## Pd₃Se₂ [No. 155]
DFT (r2SCAN) results
magnetic moment: 0.00 μB/atom

## AlTaO4 [C2/m]
DFT (PBEsol) results
magnetic moment: 0.00 μB/atom

## ZrNbCu [No. 129]
DFT (r2SCAN) results
magnetic moment: 0.00 μB/atom

## SrGa2B2O7 [Cmcm]
DFT (r2SCAN) results
magnetic moment: 0.00 μB/atom

## K₅Sb₂P₂ [No. 12]
DFT (r2SCAN) results
magnetic moment: 0.00 μB/atom

## Na₂MgGeTe₄ [No. 5]
r2SCAN+rVV10 results
magnetic moment: 0.00 μB/atom

## Hf₂CoIn [No. 123]
DFT (PBEsol) results
remark: the magnetic order is undecided
magnetic moment: 0.20 μB/atom

## Sr₃Hg₂ [No. 127]
DFT (PBEsol) results
magnetic moment: 0.00 μB/atom

## ordered BeTe₀.₅S₀.₅ [No. 122]
r2SCAN+rVV10 results
magnetic moment: 0.00 μB/atom

## Ag₂CdGeO₄ [No. 82]
DFT (r2SCAN) results
magnetic moment: 0.00 μB/atom

## La2SeS2 [P-3m1]
HSE06+D3 results
magnetic moment: 0.00 μB/atom

## LaHg₂Bi [No. 123]
DFT (r2SCAN) results
magnetic moment: 0.00 μB/atom

## SmMnSbO [P4/nmm]
DFT (r2SCAN) results
remark: 4f moments left out
magnetic moment: 0.00 μB/atom

## KSi₆O₂N₇ [No. 8]
hybrid DFT (HSE06) results
magnetic moment: 0.00 μB/atom

## HfNiAu [I4mm]
DFT (r2SCAN) results
magnetic moment: 0.00 μB/atom

## CoZnGa [No. 47]
DFT (r2SCAN) results
magnetic moment: 0.00 μB/atom

## SbS₂ [No. 4]
r2SCAN+rVV10 results
magnetic moment: 0.00 μB/atom

## Y7Pt3 [P63mc]
DFT (r2SCAN) results
magnetic moment: 0.25 μB/atom

## Ba4TiO6 [R-3c]
DFT (r2SCAN) results
magnetic moment: 0.00 μB/atom

## Ho₂HgPb₃ [No. 65]
DFT (r2SCAN) results
remark: 4f moments left out
magnetic moment: 0.00 μB/atom

## CuAu-ordered CuInS2 [P-4m2]
hybrid DFT (HSE06) results
magnetic moment: 0.00 μB/atom

## ordered In₀.₈₇₅Al₀.₁₂₅P [No. 216]
DFT (r2SCAN) results
magnetic moment: 0.00 μB/atom

## NaInSe₂ [No. 122]
DFT (r2SCAN) results
magnetic moment: 0.00 μB/atom

## SrCaW₂O₈ [No. 82]
DFT (r2SCAN) results
magnetic moment: 0.00 μB/atom

## L21 ScNi₂In
DFT (r2SCAN) results
magnetic moment: 0.00 μB/atom

## Ta₁₁W₅ [No. 6]
DFT (r2SCAN) results
magnetic moment: 0.00 μB/atom

## TlUO₂(HSeO₃)(SeO₃) [No. 14]
DFT (r2SCAN) results
magnetic moment: 0.00 μB/atom

## KPt₂Ge₂ [No. 15]
DFT (r2SCAN) results
magnetic moment: 0.00 μB/atom

## Zn3BeS4 [R3m]
hybrid DFT (HSE06) results
magnetic moment: 0.00 μB/atom

## Mg2VO3 [P-3m1]
DFT (r2SCAN) results
magnetic moment: 0.00 μB/atom

## Dy₅Mg₂ [No. 139]
DFT (PBEsol) results
remark: 4f moments left out
magnetic moment: 0.00 μB/atom

## Sc₃GeTe₂ [No. 166]
DFT (r2SCAN) results
magnetic moment: 0.00 μB/atom